Calculated properties

TbAuGe (P6_3mc), n-type carriers by r2SCAN + spin-orbit coupling (remark: The undoped crystal's own electrons and holes change the coefficient by 10 μV/K or more up to 10²¹ per cm³ at 300 K, up to 10²¹ at 600 K and up to 10²¹ at 900 K, and the second set's often at heavier doping and lower temperature too. Those values hang on the overlap, and on giving electrons and holes the same relaxation time. r2SCAN can close a real gap. In the DFT code and without spin-orbit coupling, HSE06 gives these bands no gap) -> thermopower S with 1e+18 carriers/cm³ at 600 K -24 uV/K, thermopower S with 1e+19 carriers/cm³ at 600 K -25 uV/K, thermopower S with 1e+20 carriers/cm³ at 600 K -37 uV/K, thermopower S with 1e+21 carriers/cm³ at 600 K -82 uV/K
NaVSi2O6 pyroxene by HSE06 -> high-frequency dielectric constant 3.07, refraction index 1.75, optical anisotropy Δn 0.054, below-gap reflectance 0.075, electronic contribution to the polarizability 10.4 Å³ per formula unit
MgZn4S5 (P3m1) by r2SCAN -> NN Zn–S separation 2.33 Å, NN Mg–S separation 2.39 Å
Ga7Se10 (R32), n-type carriers by HSE06 -> thermopower S with 1e+18 carriers/cm³ at room temperature -378 uV/K, thermopower S with 1e+19 carriers/cm³ at room temperature -222 uV/K, thermopower S with 1e+20 carriers/cm³ at room temperature -163 uV/K, thermopower S with 1e+21 carriers/cm³ at room temperature -49 uV/K
Pb3Ti2O7 (I4/mmm) by r2SCAN -> computed band gap 1.82 eV
FeAlTiO5 (Cmc2_1) by r2SCAN+U and HSE06 -> maximum longitudinal piezoelectric stress coefficient 0.14 C/m², longitudinal piezoelectric d constant maximised over direction 0.9 pC/N, maximum shear piezoelectric coefficient d 3.5 pC/N, magnitude of the piezoelectric charge constant under hydrostatic pressure 0.0 pC/N, highest longitudinal piezoelectric coefficient g 6.3 mV m/N, highest electromechanical coupling constant K² (thickness mode) 0.0 %
Bi2MgMnO6 (R3), T = 300 K by r2SCAN+U -> lattice thermal conductivity κL in the a direction 3.7 W m⁻¹ K⁻¹, lattice thermal conductivity along the b axis 3.7 W m⁻¹ K⁻¹, lattice part of the thermal conductivity along c 3.9 W m⁻¹ K⁻¹
chalcopyrite AgAlTe2, Ag 3d5/2 XPS peak by HSE06 -> core-level-to-VBM binding energy difference 365.55 eV